Relaxed structures from a DFT study of Li on Be's site next to Li on Be's site in BeO (P63mc)

They can include metastable forms and reference structures, such as a clean host or a free molecule. Learned potentials proposed many of the starting structures, and made any amorphous part.

A periodic cell (Be148Li2O150, charge +1, net moment 1 μB), relaxed in HSE06:
300
Lattice="13.4213 0 0 -6.7107 11.6232 0 0 0 13.0724" pbc="T T T"
Be -0.001 1.549 0
Be 2.683 1.549 0.006
Be 5.366 1.55 0.011
Be 8.053 1.555 0.004
Be -1.34 3.87 -0.001
Be 1.341 3.874 0.003
Be 4.024 3.875 0.011
Be 6.706 3.871 0.012
Be 9.401 3.86 0.017
Be -2.672 6.191 0.019
Be 0.002 6.198 0.002
Be 2.678 6.203 0.004
Be 5.357 6.206 0.025
Be 8.053 6.2 0.005
Be -4.025 8.527 0.018
Be -1.343 8.523 0.007
Be 1.335 8.529 0.004
Be 4.014 8.534 0.002
Be 6.703 8.535 0.016
Be -2.683 10.849 0.009
Be -5.373 10.85 0.005
Be -0.002 10.852 0.004
Be 2.678 10.856 0.001
Be 5.363 10.854 0
O 0.002 1.548 1.645
O 2.684 1.549 1.65
O 10.739 1.546 1.643
O -1.337 3.872 1.643
O 1.343 3.875 1.647
O 0.003 6.2 1.645
O 2.679 6.203 1.645
O -1.344 8.526 1.649
O 1.334 8.528 1.646
O 4.014 8.532 1.642
O -5.369 10.848 1.647
O -0.006 10.85 1.647
O 2.677 10.852 1.644
O 5.365 10.851 1.642
O 5.364 1.55 1.657
O 8.049 1.55 1.651
O 4.024 3.876 1.655
O 6.708 3.87 1.66
O 9.398 3.863 1.656
O -2.671 6.203 1.654
O 5.356 6.207 1.659
O 8.054 6.202 1.656
O -4.023 8.528 1.654
O 6.702 8.531 1.652
O -2.687 10.848 1.652
Be 1.341 0.775 2.178
Be 4.024 0.774 2.18
Be 6.711 0.774 2.178
Be 9.394 0.778 2.175
Be 12.078 0.776 2.175
Be 0.002 3.098 2.176
Be 2.682 3.099 2.177
Be 5.369 3.101 2.18
Be 8.052 3.097 2.181
Be 10.744 3.093 2.175
Be -1.334 5.42 2.177
Be 1.341 5.425 2.176
Be 4.016 5.428 2.174
Be 6.706 5.425 2.164
Be 9.407 5.418 2.162
Be -2.682 7.75 2.182
Be -0.003 7.749 2.178
Be 2.674 7.754 2.173
Be 5.353 7.76 2.168
Be 8.05 7.754 2.166
Be -4.028 10.074 2.183
Be -1.344 10.074 2.181
Be 1.337 10.077 2.176
Be 4.018 10.082 2.172
Be 6.705 10.082 2.173
O 1.345 0.772 3.827
O 4.025 0.772 3.83
O 6.708 0.774 3.824
O 9.393 0.78 3.82
O 12.082 0.774 3.822
O 0.008 3.095 3.823
O 2.687 3.097 3.826
O 5.373 3.106 3.843
O 8.046 3.105 3.833
O 10.751 3.091 3.815
O -1.33 5.419 3.819
O 1.344 5.424 3.824
O 4.016 5.428 3.818
O 6.703 5.426 3.818
O 9.416 5.416 3.796
O -0.008 7.75 3.825
O -2.691 7.753 3.831
O 2.671 7.752 3.819
O 5.349 7.762 3.805
O 8.046 7.756 3.812
O -4.03 10.069 3.836
O -1.347 10.073 3.829
O 1.335 10.077 3.823
O 4.018 10.084 3.817
O 6.706 10.084 3.816
Be 5.37 1.543 4.341
Be 4.019 3.882 4.336
Be 6.718 3.885 4.344
Be 9.412 3.865 4.337
Be -2.669 6.194 4.34
Be 2.676 6.206 4.35
Be 5.349 6.218 4.314
Be 8.08 6.187 4.282
Be -4.034 8.519 4.346
Be 4.004 8.539 4.338
Be 6.687 8.536 4.313
Be 5.361 10.853 4.349
Be 0.001 1.548 4.354
Be 2.683 1.548 4.353
Be 8.053 1.549 4.353
Be 10.74 1.547 4.352
Be -1.333 3.869 4.351
Be 1.343 3.874 4.351
Be 0.004 6.198 4.352
Be -1.346 8.524 4.356
Be 1.331 8.53 4.35
Be -5.373 10.849 4.353
Be -2.687 10.844 4.356
Be -0.004 10.85 4.355
Be 2.676 10.857 4.35
O 8.098 6.176 5.9
O 0.009 1.542 6.003
O 2.689 1.549 6.007
O 8.047 1.548 5.991
O 10.745 1.537 5.998
O 5.37 1.555 5.995
O -1.321 3.868 5.998
O 1.355 3.874 6.003
O 4.028 3.888 5.995
O 9.425 3.852 5.961
O -2.65 6.2 5.978
O 0.017 6.2 6
O 2.688 6.207 6.005
O 5.35 6.235 5.96
O -4.07 8.495 6.038
O -1.357 8.523 6.009
O 1.325 8.531 5.998
O 3.988 8.546 5.982
O 6.671 8.528 5.954
O -5.371 10.838 6.009
O -2.696 10.838 6.011
O 5.364 10.844 6.001
O -0.013 10.852 6.006
O 2.67 10.856 5.996
O 6.71 3.929 6.076
Be 5.37 3.107 6.438
Be 6.734 5.528 6.374
Be 7.983 7.689 6.375
Be 1.343 0.768 6.534
Be 4.024 0.769 6.521
Be 6.719 0.778 6.532
Be 9.395 0.778 6.535
Be 12.084 0.769 6.532
Be 0.013 3.092 6.531
Be 2.687 3.1 6.52
Be 8.106 3.089 6.547
Be 10.763 3.082 6.529
Be -1.315 5.415 6.527
Be 1.352 5.425 6.53
Be 4.031 5.443 6.512
Be 9.463 5.381 6.511
Be -2.691 7.728 6.521
Be -0.004 7.746 6.527
Be 2.66 7.763 6.526
Be 5.306 7.791 6.5
Be -4.039 10.057 6.524
Be -1.345 10.07 6.533
Be 1.333 10.08 6.531
Be 4.005 10.092 6.528
Be 6.7 10.067 6.515
O 6.823 6.073 8.031
O 7.544 7.365 8.011
O 5.193 3.007 8.129
O 8.181 3.048 8.13
O 9.599 5.302 8.09
O 1.357 0.752 8.186
O 4.029 0.768 8.182
O 6.711 0.782 8.184
O 9.405 0.764 8.18
O 12.104 0.751 8.179
O 10.816 3.047 8.174
O 0.041 3.083 8.18
O 2.714 3.099 8.18
O -1.268 5.409 8.178
O 1.376 5.42 8.183
O 4.083 5.445 8.18
O -2.684 7.73 8.188
O 0.001 7.744 8.179
O 2.643 7.761 8.18
O 5.206 7.847 8.173
O -4.023 10.045 8.193
O 6.72 10.026 8.174
O -1.346 10.067 8.19
O 1.33 10.079 8.182
O 3.999 10.104 8.179
Be 0.012 1.536 8.717
Be 2.683 1.54 8.727
Be 10.757 1.526 8.713
Be 8.079 1.574 8.711
Be 9.478 3.829 8.686
Be -1.305 3.854 8.712
Be 1.344 3.88 8.725
Li 6.943 4.177 8.701
Be -2.618 6.126 8.702
Be 0.03 6.193 8.719
Be 2.678 6.225 8.719
Be 5.283 6.372 8.748
Be -1.298 8.514 8.72
Be 1.322 8.534 8.719
Be 6.534 8.529 8.735
Be 3.928 8.587 8.73
Be -5.38 10.831 8.728
Be 5.356 10.846 8.713
Be -2.661 10.865 8.724
Be 0.008 10.852 8.721
Be 2.669 10.868 8.719
Be 5.383 1.474 8.76
Be 3.973 3.943 8.777
Be -3.718 8.672 8.847
Li 8.421 6.189 8.933
O 6.697 8.515 10.35
O 0.006 1.544 10.36
O 2.688 1.55 10.363
O 10.742 1.542 10.36
O 5.367 1.552 10.368
O 8.049 1.558 10.362
O -1.329 3.868 10.359
O 1.35 3.874 10.361
O 4.021 3.891 10.374
O 9.403 3.873 10.361
O -2.681 6.184 10.362
O 0.009 6.199 10.363
O 2.688 6.208 10.358
O 5.365 6.225 10.356
O -4.028 8.511 10.356
O -1.349 8.518 10.36
O 1.33 8.53 10.363
O 4.001 8.541 10.373
O -5.371 10.839 10.363
O -2.69 10.844 10.36
O 5.367 10.842 10.356
O -0.008 10.853 10.363
O 2.673 10.856 10.364
O 6.688 3.901 10.458
O 8.056 6.188 10.595
Be 1.34 0.775 10.9
Be 4.026 0.779 10.911
Be 6.721 0.783 10.904
Be 9.39 0.785 10.895
Be 12.079 0.774 10.894
Be 0.003 3.094 10.897
Be 2.682 3.1 10.91
Be 5.384 3.117 10.92
Be 8.04 3.115 10.895
Be 10.738 3.095 10.892
Be -1.334 5.412 10.897
Be 1.346 5.425 10.9
Be 4.026 5.441 10.913
Be -2.669 7.712 10.92
Be 0.002 7.745 10.902
Be 8.029 7.724 10.949
Be 2.67 7.759 10.905
Be 5.348 7.764 10.919
Be -4.036 10.087 10.922
Be -1.339 10.073 10.904
Be 1.337 10.08 10.9
Be 4.012 10.088 10.903
Be 6.702 10.072 10.9
Be 6.713 5.428 10.971
Be 9.397 5.402 10.967
O 1.344 0.773 12.54
O 4.024 0.772 12.545
O 6.708 0.778 12.545
O 9.392 0.779 12.541
O 12.082 0.774 12.537
O 0.005 3.096 12.539
O 2.683 3.098 12.545
O 10.743 3.094 12.54
O -1.334 5.421 12.54
O 1.344 5.424 12.539
O 4.021 5.43 12.546
O -2.687 7.744 12.545
O -0.005 7.749 12.541
O 2.675 7.752 12.542
O 5.36 7.758 12.548
O -4.026 10.075 12.544
O -1.346 10.072 12.542
O 1.336 10.077 12.541
O 4.02 10.082 12.541
O 6.706 10.077 12.538
O 5.355 3.093 12.563
O 8.055 3.101 12.556
O 6.684 5.429 12.606
O 9.418 5.409 12.596
O 8.049 7.778 12.579
Be 10.738 1.548 13.07

A periodic cell (Be148Li2O150), relaxed in HSE06:
300
Lattice="13.4213 0 0 -6.7107 11.6232 0 0 0 13.0724" pbc="T T T"
Be 0.002 1.548 -0.001
Be 2.687 1.551 0
Be 5.368 1.555 0.006
Be 8.054 1.556 0.004
Be -1.336 3.869 -0.001
Be 4.028 3.873 0.004
Be 6.709 3.871 0.005
Be 9.405 3.86 0.021
Be -2.669 6.192 0.021
Be 0.005 6.197 0
Be 5.358 6.203 0.021
Be 8.055 6.201 0.005
Be -4.024 8.53 0.018
Be -1.341 8.526 0.006
Be 1.337 8.529 0.001
Be 4.016 8.531 -0.001
Be 6.705 8.533 0.014
Be -5.371 10.851 0.004
Be -2.681 10.854 0.006
Be -0.001 10.857 0
Be 2.679 10.856 -0.001
Be 5.364 10.852 -0.001
O 0.002 1.547 1.645
O 2.684 1.548 1.647
O 10.74 1.545 1.643
O -1.336 3.872 1.644
O 1.344 3.874 1.645
O 0.004 6.201 1.645
O 2.679 6.202 1.642
O -1.343 8.527 1.65
O 1.335 8.528 1.645
O 4.015 8.531 1.641
O -5.368 10.847 1.648
O -0.005 10.85 1.646
O 5.366 10.85 1.643
O 2.678 10.851 1.644
O 5.365 1.549 1.655
O 8.051 1.547 1.652
O 4.023 3.876 1.652
O 6.709 3.87 1.658
O 9.402 3.863 1.66
O -2.669 6.204 1.656
O 5.356 6.207 1.659
O 8.057 6.202 1.658
O -4.021 8.528 1.656
O 6.702 8.53 1.652
O -2.687 10.849 1.652
Be 1.343 0.775 2.179
Be 4.026 0.776 2.183
Be 6.709 0.777 2.181
Be 9.393 0.778 2.177
Be 12.079 0.775 2.176
Be 0.004 3.097 2.176
Be 2.685 3.099 2.178
Be 5.369 3.101 2.184
Be 8.05 3.097 2.183
Be 10.745 3.093 2.178
Be -1.332 5.42 2.178
Be 1.343 5.423 2.176
Be 4.016 5.424 2.176
Be 6.706 5.421 2.167
Be 9.407 5.418 2.165
Be -0.002 7.75 2.178
Be -2.681 7.751 2.184
Be 2.675 7.751 2.172
Be 5.354 7.756 2.169
Be 8.051 7.752 2.168
Be -4.026 10.075 2.184
Be -1.343 10.076 2.182
Be 1.337 10.078 2.177
Be 4.019 10.08 2.172
Be 6.706 10.08 2.175
O 1.344 0.77 3.827
O 4.023 0.771 3.829
O 6.707 0.774 3.824
O 9.394 0.778 3.821
O 12.082 0.772 3.822
O 0.007 3.094 3.822
O 2.684 3.095 3.823
O 5.37 3.103 3.836
O 8.047 3.103 3.831
O 10.751 3.09 3.816
O -1.33 5.419 3.819
O 1.343 5.423 3.822
O 4.014 5.426 3.815
O 6.702 5.424 3.815
O 9.416 5.416 3.797
O -0.008 7.75 3.825
O -2.691 7.753 3.831
O 2.671 7.752 3.817
O 5.349 7.76 3.805
O 8.046 7.754 3.813
O -4.031 10.067 3.837
O -1.348 10.074 3.829
O 1.334 10.077 3.822
O 4.018 10.082 3.817
O 6.705 10.08 3.818
Be 9.408 3.863 4.34
Be -2.67 6.193 4.343
Be 5.348 6.21 4.317
Be 8.075 6.181 4.287
Be 4.004 8.535 4.34
Be 6.688 8.53 4.319
Be 0.002 1.546 4.356
Be 2.684 1.549 4.359
Be 10.739 1.546 4.355
Be 5.368 1.55 4.36
Be 8.05 1.551 4.358
Be -1.334 3.868 4.354
Be 1.345 3.872 4.355
Be 4.022 3.876 4.355
Be 6.71 3.877 4.368
Be 0.004 6.197 4.354
Be 2.678 6.202 4.352
Be -4.037 8.517 4.352
Be -1.347 8.525 4.358
Be 1.331 8.53 4.352
Be -5.373 10.847 4.356
Be -2.688 10.847 4.361
Be -0.006 10.854 4.359
Be 2.675 10.856 4.352
Be 5.361 10.851 4.352
O 8.096 6.17 5.902
O 0.006 1.54 6.003
O 2.683 1.546 6.006
O 5.365 1.548 5.994
O 8.049 1.548 5.99
O 10.745 1.536 5.998
O -1.324 3.869 5.997
O 1.346 3.874 5.999
O 4.015 3.888 5.99
O 9.428 3.852 5.959
O -2.65 6.202 5.978
O 0.013 6.201 5.998
O 2.682 6.208 6.001
O 5.346 6.229 5.955
O -4.073 8.49 6.041
O -1.358 8.523 6.009
O 1.324 8.532 5.998
O 3.988 8.543 5.982
O 6.672 8.52 5.959
O -5.374 10.833 6.009
O -2.699 10.834 6.011
O 5.364 10.84 6.002
O -0.013 10.851 6.005
O 2.67 10.854 5.996
O 6.713 3.92 6.055
Be 6.729 5.504 6.38
Be 7.981 7.675 6.392
Be 1.344 0.768 6.537
Be 4.027 0.776 6.536
Be 6.709 0.788 6.538
Be 9.39 0.78 6.537
Be 12.083 0.767 6.534
Be 0.012 3.093 6.535
Be 2.686 3.102 6.538
Be 10.759 3.084 6.533
Be -1.318 5.415 6.532
Be 1.35 5.422 6.532
Be 4.026 5.429 6.517
Be 9.461 5.379 6.514
Be -2.692 7.728 6.525
Be -0.005 7.747 6.528
Be 2.658 7.758 6.529
Be 5.305 7.778 6.503
Be -4.04 10.055 6.529
Be -1.347 10.074 6.535
Be 1.33 10.083 6.534
Be 4.004 10.088 6.529
Be 6.7 10.06 6.519
Be 5.349 3.102 6.558
Be 8.094 3.098 6.553
O 6.798 6.053 8.018
O 7.546 7.336 8.023
O 5.262 3.06 8.139
O 8.206 3.052 8.131
O 9.609 5.306 8.089
O 1.347 0.745 8.185
O 12.102 0.745 8.18
O 4.016 0.757 8.181
O 6.712 0.788 8.18
O 9.409 0.76 8.18
O 10.821 3.046 8.176
O 0.028 3.082 8.18
O 2.669 3.098 8.182
O -1.271 5.413 8.18
O 1.367 5.421 8.18
O 4.065 5.444 8.172
O -2.678 7.733 8.189
O 0 7.747 8.179
O 2.64 7.759 8.18
O 5.205 7.838 8.173
O -4.03 10.036 8.194
O 6.718 10.016 8.176
O -1.347 10.069 8.189
O 1.329 10.08 8.183
O 3.999 10.099 8.18
Be 0.011 1.536 8.714
Be 2.685 1.549 8.713
Be 10.756 1.527 8.711
Be 5.366 1.582 8.707
Be 8.076 1.58 8.704
Be 9.476 3.827 8.683
Be -1.306 3.854 8.711
Be 1.352 3.868 8.716
Be 4.033 3.86 8.711
Li 6.747 3.914 8.692
Be -2.628 6.134 8.706
Be 0.031 6.192 8.718
Be 2.685 6.205 8.712
Be 5.276 6.346 8.738
Be -1.298 8.52 8.719
Be 1.323 8.535 8.717
Be 6.537 8.51 8.733
Be 3.928 8.578 8.728
Be -5.38 10.828 8.726
Be 5.357 10.84 8.712
Be -2.661 10.879 8.722
Be 0.001 10.873 8.716
Be 2.668 10.868 8.717
Be -3.725 8.662 8.848
Li 8.316 6.025 8.927
O 0.006 1.543 10.36
O 2.686 1.548 10.361
O 10.744 1.542 10.361
O 5.368 1.56 10.363
O 8.055 1.562 10.362
O -1.326 3.87 10.362
O 1.347 3.875 10.363
O 4.026 3.883 10.363
O 9.414 3.879 10.366
O -2.673 6.189 10.368
O 0.011 6.201 10.364
O 2.689 6.206 10.357
O 5.369 6.221 10.353
O -4.022 8.516 10.361
O -1.346 8.522 10.362
O 1.331 8.531 10.363
O 4.003 8.538 10.373
O 6.7 8.513 10.35
O -5.37 10.838 10.364
O -2.688 10.846 10.362
O 5.368 10.84 10.356
O -0.006 10.856 10.362
O 2.675 10.855 10.365
O 6.716 3.908 10.497
O 8.068 6.197 10.603
Be 1.345 0.777 10.895
Be 4.036 0.791 10.896
Be 6.713 0.796 10.889
Be 9.388 0.789 10.892
Be 12.08 0.774 10.892
Be 0.008 3.096 10.894
Be 2.694 3.104 10.893
Be 5.393 3.124 10.903
Be 8.046 3.126 10.901
Be 10.741 3.098 10.891
Be -1.33 5.414 10.896
Be 1.35 5.422 10.894
Be 4.031 5.423 10.893
Be -2.666 7.716 10.92
Be 0.004 7.746 10.9
Be 8.037 7.724 10.943
Be 2.672 7.753 10.9
Be 5.351 7.753 10.913
Be -4.031 10.091 10.92
Be -1.338 10.079 10.9
Be 1.335 10.084 10.896
Be 4.013 10.085 10.9
Be 6.704 10.069 10.897
Be 6.726 5.421 10.969
Be 9.405 5.408 10.967
O 1.345 0.772 12.54
O 4.027 0.773 12.542
O 6.71 0.78 12.543
O 9.395 0.777 12.541
O 12.083 0.772 12.537
O 0.007 3.095 12.54
O 2.685 3.098 12.541
O 10.748 3.093 12.543
O -1.331 5.422 12.543
O 1.345 5.424 12.539
O 4.024 5.429 12.541
O -2.683 7.747 12.548
O -0.003 7.75 12.542
O 2.676 7.752 12.541
O 5.362 7.757 12.547
O -4.024 10.077 12.545
O -1.344 10.074 12.542
O 1.337 10.077 12.541
O 4.022 10.08 12.541
O 6.707 10.076 12.539
O 5.357 3.094 12.565
O 8.067 3.099 12.568
O 6.689 5.436 12.613
O 9.424 5.41 12.6
O 8.053 7.782 12.581
Be 10.739 1.548 13.069
Be 1.346 3.872 13.071
Be 2.683 6.2 13.071

A periodic cell (Be148Li2O150, charge -1, net moment 1 μB), relaxed in HSE06:
300
Lattice="13.4213 0 0 -6.7107 11.6232 0 0 0 13.0724" pbc="T T T"
Be 2.701 1.443 0.047
Be 5.375 1.546 0.001
Be 4.127 3.913 0.047
Be 6.73 3.878 0.002
Be 9.389 3.875 0
Be -1.345 8.529 0
Be 4.029 8.532 -0.001
Be 6.711 8.523 0
Be -2.678 10.829 0.002
Be 5.362 10.842 -0.001
O -0.001 1.542 1.648
O 8.054 1.549 1.648
O 10.737 1.548 1.644
O -1.339 3.871 1.643
O 9.395 3.876 1.65
O -2.682 6.198 1.643
O 0.004 6.198 1.643
O 2.691 6.203 1.648
O 8.055 6.2 1.647
O -4.026 8.521 1.647
O -1.343 8.523 1.65
O 1.343 8.525 1.644
O 4.03 8.526 1.65
O 6.713 8.522 1.649
O 0.001 10.847 1.648
O 2.685 10.848 1.646
O 5.368 10.844 1.65
O 2.69 1.525 1.677
O 5.371 1.548 1.654
O 4.05 3.882 1.677
O 6.719 3.876 1.653
O 5.374 6.203 1.651
O -5.369 10.841 1.651
O -2.681 10.841 1.653
O 1.37 3.858 1.757
Be 1.331 0.77 2.188
Be 4.036 0.764 2.195
Be 6.714 0.773 2.18
Be 9.398 0.775 2.176
Be 12.082 0.776 2.174
Be 0.021 3.1 2.174
Be 2.682 3.101 2.21
Be 5.382 3.096 2.195
Be 8.059 3.1 2.181
Be 10.746 3.101 2.172
Be -1.331 5.418 2.165
Be 1.352 5.406 2.174
Be 4.025 5.436 2.188
Be 6.714 5.426 2.18
Be 9.4 5.424 2.176
Be -2.682 7.744 2.176
Be 0.004 7.74 2.172
Be 2.684 7.745 2.174
Be 8.054 7.748 2.178
Be 5.369 7.751 2.179
Be -4.027 10.07 2.181
Be -1.339 10.068 2.181
Be 1.344 10.07 2.176
Be 4.027 10.073 2.179
Be 6.709 10.071 2.179
O 1.342 0.772 3.834
O 4.032 0.769 3.837
O 6.713 0.773 3.826
O 9.395 0.774 3.824
O 12.077 0.772 3.824
O -0.005 3.093 3.84
O 5.376 3.097 3.837
O 8.055 3.098 3.827
O 10.736 3.098 3.822
O -1.341 5.423 3.821
O 1.345 5.432 3.84
O 4.029 5.425 3.834
O 6.713 5.424 3.827
O 9.395 5.425 3.823
O -2.684 7.748 3.823
O 5.37 7.75 3.826
O 8.053 7.748 3.825
O 0 7.75 3.822
O 2.686 7.752 3.824
O -4.026 10.071 3.827
O -1.34 10.072 3.827
O 1.343 10.074 3.823
O 4.026 10.074 3.826
O 6.71 10.072 3.826
O 2.702 3.089 3.856
Be 2.687 1.548 4.376
Be 5.372 1.548 4.366
Be 8.055 1.549 4.358
Be 10.738 1.55 4.354
Be -0.003 1.551 4.361
Be -1.34 3.873 4.355
Be 1.345 3.873 4.357
Be 4.029 3.873 4.376
Be 6.715 3.875 4.362
Be 9.398 3.874 4.354
Be -2.68 6.197 4.353
Be 0.002 6.198 4.355
Be 2.682 6.201 4.361
Be 5.369 6.2 4.36
Be 8.055 6.199 4.357
Be -4.025 8.522 4.357
Be -1.34 8.521 4.354
Be 1.342 8.522 4.354
Be 4.025 8.524 4.356
Be 6.711 8.524 4.358
Be -5.369 10.847 4.36
Be -2.683 10.844 4.362
Be 0.001 10.847 4.358
Be 2.684 10.848 4.356
Be 5.368 10.849 4.356
O -0.004 1.546 6.003
O 2.684 1.549 6.019
O 5.37 1.549 6.006
O 8.052 1.55 6.002
O 10.734 1.549 5.999
O -1.348 3.876 5.999
O 1.343 3.874 6.011
O 4.026 3.875 6.019
O 6.712 3.876 6.004
O 9.393 3.876 5.999
O -2.687 6.201 5.998
O -0.005 6.203 5.999
O 2.686 6.204 6.003
O 5.371 6.201 6.003
O 8.052 6.2 6.002
O -4.028 8.523 6.002
O -1.345 8.525 5.999
O 1.341 8.526 5.999
O 4.027 8.525 6.001
O 6.711 8.524 6.002
O -5.369 10.845 6.003
O -2.685 10.846 6.004
O 0 10.849 6.002
O 2.683 10.849 6.001
O 5.367 10.847 6.001
Be 1.339 0.774 6.542
Be 4.026 0.775 6.545
Be 6.71 0.775 6.539
Be 9.394 0.775 6.535
Be 12.077 0.775 6.536
Be -0.003 3.1 6.537
Be 5.368 3.1 6.545
Be 8.052 3.1 6.536
Be 10.735 3.1 6.532
Be -1.344 5.425 6.533
Be 1.34 5.426 6.537
Be 4.025 5.427 6.542
Be 6.709 5.425 6.539
Be 9.395 5.425 6.534
Be -2.685 7.749 6.534
Be 2.683 7.75 6.536
Be 5.367 7.75 6.536
Be 8.052 7.749 6.536
Be -0.001 7.75 6.532
Be -4.028 10.074 6.539
Be -1.343 10.073 6.536
Be 1.341 10.073 6.535
Be 4.026 10.074 6.535
Be 6.709 10.074 6.536
Be 2.679 3.103 6.572
O 1.332 0.766 8.172
O 4.034 0.769 8.177
O 6.712 0.774 8.182
O 9.391 0.774 8.179
O 12.07 0.771 8.176
O -0.021 3.096 8.168
O 2.676 3.104 8.226
O 5.377 3.096 8.177
O 8.052 3.098 8.177
O 10.724 3.097 8.171
O -1.351 5.429 8.171
O 1.335 5.444 8.168
O 4.029 5.437 8.172
O 6.71 5.426 8.182
O 9.391 5.425 8.178
O 8.051 7.75 8.18
O -2.687 7.751 8.178
O -0.004 7.761 8.171
O 2.683 7.759 8.176
O 5.368 7.754 8.178
O -4.028 10.073 8.182
O -1.341 10.074 8.177
O 1.341 10.077 8.179
O 4.023 10.075 8.178
O 6.706 10.071 8.178
Be -0.003 1.55 8.713
Be 2.679 1.531 8.743
Be 5.365 1.552 8.719
Be 8.051 1.55 8.715
Be 10.734 1.551 8.713
Be -1.356 3.876 8.711
Be 1.3 3.899 8.75
Be 4.04 3.888 8.743
Be 6.711 3.874 8.718
Be 9.391 3.874 8.712
Be -2.687 6.201 8.713
Be -0.008 6.21 8.711
Be 2.682 6.202 8.713
Be 5.366 6.204 8.719
Be 8.051 6.2 8.715
Be -4.028 8.525 8.715
Be -1.344 8.527 8.712
Be 1.34 8.526 8.713
Be 4.024 8.526 8.713
Be 6.708 8.525 8.714
Be -5.374 10.848 8.719
Be -2.684 10.847 8.718
Be -0.001 10.849 8.715
Be 2.682 10.849 8.713
Be 5.365 10.849 8.713
O 2.682 1.4 10.337
O -0.007 1.533 10.341
O -1.406 3.885 10.338
O 1.167 3.975 10.334
O 4.155 3.951 10.337
O -0.042 6.249 10.338
O 2.695 6.213 10.341
O 5.369 1.549 10.363
O 8.052 1.549 10.36
O 10.729 1.547 10.358
O 6.742 3.879 10.359
O 9.383 3.877 10.355
O -2.699 6.208 10.356
O 5.387 6.229 10.361
O 8.054 6.204 10.359
O -4.03 8.52 10.359
O -1.351 8.533 10.355
O 1.34 8.531 10.358
O 4.028 8.531 10.356
O 6.71 8.524 10.359
O -5.385 10.817 10.361
O -2.673 10.819 10.359
O 0 10.849 10.36
O 2.682 10.849 10.358
O 5.363 10.843 10.356
Li 2.635 3.128 10.779
Be 1.345 0.76 10.883
Be 4.015 0.755 10.88
Be 6.706 0.778 10.891
Be 9.393 0.774 10.892
Be 12.08 0.774 10.89
Be -0.053 3.11 10.887
Be 5.38 3.12 10.88
Be 8.057 3.101 10.892
Be 10.719 3.102 10.892
Be -1.35 5.428 10.882
Be 4.041 5.429 10.883
Be 6.712 5.429 10.889
Be 9.392 5.425 10.89
Be 1.306 5.464 10.887
Be 2.685 7.748 10.89
Be 8.051 7.75 10.891
Be -2.687 7.751 10.89
Be -0.012 7.763 10.892
Be 5.37 7.757 10.892
Be -4.03 10.07 10.889
Be -1.342 10.069 10.892
Be 1.342 10.075 10.892
Be 4.025 10.074 10.892
Be 6.704 10.068 10.892
O 4.043 0.746 12.547
O 12.057 0.741 12.537
O 1.342 0.763 12.548
O 6.713 0.774 12.542
O 9.387 0.771 12.539
O -0.155 3.009 12.477
O 5.402 3.099 12.547
O 8.052 3.098 12.543
O 10.693 3.095 12.539
O -1.345 5.425 12.53
O 4.036 5.43 12.548
O 6.714 5.427 12.543
O 9.391 5.426 12.539
O 1.343 5.604 12.477
O 8.052 7.749 12.54
O -2.688 7.751 12.539
O -0.018 7.789 12.539
O 2.702 7.785 12.537
O 5.372 7.756 12.543
O -4.028 10.068 12.543
O -1.341 10.074 12.543
O 1.342 10.082 12.539
O 4.024 10.074 12.54
O 6.707 10.067 12.543
O 2.856 3 12.712
Be -1.355 3.851 13.05
Li 1.263 3.92 12.992
Be 0.013 6.221 13.05
Be 8.054 1.549 13.071
Be 10.733 1.547 13.064
Be -0.028 1.552 13.053
Be -2.676 6.194 13.065
Be 2.668 6.222 13.053
Be 5.37 6.21 13.071
Be 8.055 6.201 13.071
Be -4.027 8.52 13.071
Be 1.342 8.528 13.064
Be -5.377 10.842 13.071
Be 0.001 10.848 13.071
Be 2.684 10.848 13.069
